Simulation summary

Within DFT (PBEsol), Ti2GeO6 in P42/mnm is found to have a ΔH_f of -2.6 eV atom⁻¹. Within r2SCAN+D3(BJ), a freestanding sheet of rhombohedral InSnTe in #166 (1 layer thick) is found to have a ΔH_f of -0.2 eV atom⁻¹. Within DFT (LDA), monoclinic In2AlF6 in #12 (remark: doubtful: it includes the strain energy of another functional's geometry) is found to have a ΔH_f of -2.9 eV atom⁻¹. Within mBEEF, monoclinic Ca2Mg2Ag3Au5In4 in #8 (remark: doubtful: it includes the strain energy of another functional's geometry) is found to have a ΔH_f of -0.5 eV atom⁻¹. Within DFT (r2SCAN), cubic V3Se in #223 is found to have a ΔH_f of -0.3 eV atom⁻¹. orthorhombic Ti2PtSiGe in #26 was studied in DFT (PBEsol), where its ΔH_f equals -0.8 eV atom⁻¹. trigonal Cd4Zn4S3Se5 in #156 was studied in DFT (PBEsol), where its ΔH_f equals -0.6 eV atom⁻¹. Within WC, rhombohedral Cs2K2CdAsP in #160 is found to have a ΔH_f of -0.5 eV atom⁻¹. tetragonal Y2ScTe2 in #127 was studied in hybrid DFT (HSE06) (remark: doubtful: it includes the strain energy of another functional's geometry), where its ΔH_f equals -1.1 eV atom⁻¹. tetragonal TmZnSn2 in #129 was studied in SevenNet-0 (machine-learned potential), where its ΔH_f equals -0.4 eV atom⁻¹. Within DFT (r2SCAN), orthorhombic Cd2HgS2Se in #44 is found to have a ΔH_f of -0.6 eV atom⁻¹. Within SevenNet-0 (machine-learned potential), cubic Ti4Ni5Ag3Al4 in #215 is found to have a ΔH_f of -0.4 eV atom⁻¹. A freestanding sheet of monoclinic HfTiPt2Se8 in #5 (1 layer thick) was studied in DFT (PBEsol) (remark: doubtful: it includes the strain energy of another functional's geometry), where its ΔH_f equals -0.7 eV atom⁻¹. orthorhombic Co3NiSiGe in #31 was studied in DFT (r2SCAN) (remark: doubtful), where its ΔH_f equals -0.2 eV atom⁻¹. Ti2WCu in P4/mmm was studied in PET-OMAD-S (machine-learned potential), where its ΔH_f equals -0.1 eV atom⁻¹. Within PET-OMat-S (machine-learned potential), SnGe6Se2S3Te2 in Imm2 is found to have a ΔH_f of -0.2 eV atom⁻¹.